1. LaCoBN (P4/nmm): HSE06 hybrid DFT calculated band gap 0.0 eV